First-principles data

Q: What does vdW-DF2 give for Ga2ZnPt4La [R-3m]?
A: The formation enthalpy is -0.75 eV per atom.